We ran r2SCAN+D3(BJ) on a two-dimensional (2D) nanosheet of 1T-hafnium disulfide (4-layer stack) and found that its mean distance to the nearest neighbour is 2.535 Å, its height between the outermost atoms is 20.55 Å and its mean spacing of the layers is 5.894 Å.
When a (001) film of AgCl (about 11 Å thick, with Na for the outermost Ag) is calculated with PBEsol, the mean distance to the nearest neighbour is 2.724 Å, the height between the outermost atoms is 8.401 Å and the distance from a replaced site to the nearest atom of the rest of the film is 2.727 Å.